Compound	Symmetry	Theory	Remark	Result
Ca2LaZn2In2	R-3m	r2SCAN	-	In-site Vzz 3.64 ×10²¹ V/m²; η of the EFG at In 0.00; magnitude of the In quadrupole coupling constant 67.9 MHz; In NQR frequency ν_NQR (highest line) 11.3 MHz
Co3Mn3Sb2O16	P1	r2SCAN+U	-	net magnetization 0.00 μ_B/atom
CoMn3O8	R-3m	r2SCAN+U+rVV10	-	cobalt 3d occupation number per atom 6.9; VBM-referenced center of mass of the occupied Co 3d partial DOS -3.63 eV; manganese 3d occupation number per atom 4.8; VBM-referenced center of mass of the occupied Mn 3d partial DOS -3.80 eV; oxygen 2p occupation number per atom 4.8; VBM-referenced center of mass of the occupied O 2p partial DOS -2.86 eV
Zr2Ni5Ir	Pbam	r2SCAN	-	imaginary part of the interband dielectric function at 3 eV 28; imaginary part of the interband dielectric function at 5 eV 9.9
Zr3Cu4Sn2	P-62m	r2SCAN	-	elastic constant C11 190 GPa; elastic constant C12 88.3 GPa; elastic constant C13 95.2 GPa; elastic constant C33 197 GPa; elastic constant C44 87.6 GPa
LaAu2GaAl	P4/nmm	r2SCAN	metallic, and in good metals electrons carry most of the heat	K/G 2.79; longitudinal sound velocity vL 3.85 km s⁻¹; shear-wave speed cs 1.90 km s⁻¹; average sound velocity 2.13 km s⁻¹; TD 230 K; lower limit of lattice thermal conductivity 0.56 W/(m·K)
SrLa2In2	P4/mbm	r2SCAN	-	net magnetization 0.21 μ_B/atom
ZrPdGe	P21/m	r2SCAN	-	cell volume per atom 17.1 A^3/atom
LaBiSe3	P21/m	r2SCAN+rVV10	-	G-modulus 23.0 GPa; Young's modulus (Y) 60.7 GPa; Poisson's ratio 0.32; ρ 6.64 g cm⁻³; B 54.1 GPa; universal anisotropy index A^U 0.98
NaSr3RhO6	R-3c	HSE06	-	computed band-gap energy 1.22 eV
SrAgZn	Imm2	r2SCAN	-	reflectance dip wavelength 650 nm; R at the reflectance dip 64 %
ZrTe2I2	C2/m	r2SCAN+rVV10	-	Te–Te nearest-neighbor distance 2.70 angstrom; minimum Zr–I interatomic distance 2.94 angstrom
Sc4Mg3	I4/mmm	r2SCAN	-	volume dependence of the magnetic moment, ∂ln m/∂ln V -0.03; B 49.5 GPa
LaCoF5	C2/c	HSE06	-	computed band-gap energy 5.14 eV
Ca4GaSi3	Pmm2	r2SCAN	-	unscreened free-carrier plasma energy ħω_p 2.44 eV; unscreened plasma energy (minimum over polarisation directions) 0.62 eV; position of the lowest plasmon resonance 13.26 eV; solar absorptance αs (opaque) 59 %; luminous transmittance of a 10 nm thick film 34 %; width of the energy range where the principal components of Re ε differ in sign 0.40 eV
Y2ScAlC	P4/mmm	r2SCAN	-	avg. Bader charge (Y) 1.59 e; avg. Bader charge (Sc) 1.51 e; avg. Bader charge (Al) -2.29 e; avg. Bader charge (C) -2.39 e
Zr4Nb2Au3C3	C2/c	r2SCAN	-	cell volume per atom 16.3 A^3/atom
Li4Si2H	Cmmm	r2SCAN	-	elastic constant C44 31.7 GPa; elastic constant C55 44.3 GPa; elastic constant C66 47.9 GPa
ordered Y3SbTe1.5Se0.5	C2/m	r2SCAN+rVV10	metallic, and in good metals electrons carry most of the heat	K/G 1.79; longitudinal sound velocity vL 4.43 km s⁻¹; shear-wave speed cs 2.50 km s⁻¹; average sound velocity 2.79 km s⁻¹; TD 272 K; lower limit of lattice thermal conductivity 0.57 W/(m·K)
TiIrCuZn	I-4m2	r2SCAN	-	imaginary part of the interband dielectric function at 3 eV 19; imaginary part of the interband dielectric function at 5 eV 9.3
Li2MgGeCl6	R3	r2SCAN	-	cell volume per atom 21.1 A^3/atom
VMnAl	I4mm	r2SCAN	-	⟨ε2^inter⟩ (800–2500 nm) 22
K2Co3O6	C2	r2SCAN+U	-	cell volume per atom 11.7 A^3/atom
Pd2In3	P-3m1	r2SCAN	-	palladium 4d occupation number per atom 9.3; band center ε_4d − EF of occupied Pd states -3.43 eV; indium 5s occupation number per atom 1.0; band center ε_5s − EF of occupied In states -6.15 eV; indium 5p occupation number per atom 2.0; band center ε_5p − EF of occupied In states -3.47 eV
Pd3Au12Zn	P4/mmm	r2SCAN	-	unscreened free-carrier plasma energy ħω_p 6.85 eV; unscreened plasma energy (minimum over polarisation directions) 6.73 eV; localised surface plasmon Q factor (−ε1/ε2) for 633 nm light 0.77; solar absorptance αs (opaque) 29 %; luminous transmittance of a 10 nm thick film 35 %; width of the energy range where the principal components of Re ε differ in sign 0.00 eV
BaGa2O4	P6322	r2SCAN	-	avg. Bader charge (Ba) 1.66 e; avg. Bader charge (Ga) 1.91 e; avg. Bader charge (O) -1.37 e
RhGaSn	F-43m	r2SCAN	-	CIE 1976 lightness 71; a* 3; CIELAB b* -5; chroma C* 6
Sc4Al3	P6/mmm	r2SCAN	-	spectral reflectance R(λ) at 450 nm 58 %; spectral reflectance R(λ) at 550 nm 59 %; spectral reflectance R(λ) at 633 nm 59 %; spectral reflectance R(λ) at 650 nm 59 %
ZrTiCN	R3m	r2SCAN	-	unscreened free-carrier plasma energy ħω_p 6.09 eV; position of the lowest plasmon resonance 15.28 eV; solar absorptance αs (opaque) 47 %; luminous transmittance of a 10 nm thick film 60 %; width of the energy range where the principal components of Re ε differ in sign 0.00 eV; ⟨ε2^inter⟩ (800–2500 nm) 5.2
Sr4Zn3Si	Pmm2	r2SCAN	-	zinc 3d occupation number per atom 10; band center ε_3d − EF of occupied Zn states -7.30 eV; silicon 3p occupation number per atom 4.3; band center ε_3p − EF of occupied Si states -1.56 eV
ZrVB3	Cmcm	r2SCAN	-	absorption cross section per unit volume of a small sphere in water from 400 to 700 nm 13 μm²/μm³; absorption cross section per unit volume of a small sphere in water from 700 to 1350 nm 4.8 μm²/μm³
Au6AlSn	C2/m	r2SCAN	-	Fermi-level DOS projected onto Au 5d orbitals (per eV per Au atom) 0.067; Fermi-level DOS projected onto Al 3p orbitals (per eV per Al atom) 0.25; Fermi-level DOS projected onto Sn 5s orbitals (per eV per Sn atom) 0.072; Fermi-level DOS projected onto Sn 5p orbitals (per eV per Sn atom) 0.39